We ran PBEsol on Mn4Fe3CoAl4 (I4mm) and found that its enthalpy of mixing ΔH_mix from the P4/nmm end members MnFeAl and MnCoAl is -10.46 meV per atom, its Poisson's ratio (Hill) is 0.248, its vL (polycrystal) is 7.169 km s⁻¹, its aggregate shear-wave velocity VS is 4.151 km s⁻¹ and its θD from the mean sound velocity is 609.9 K.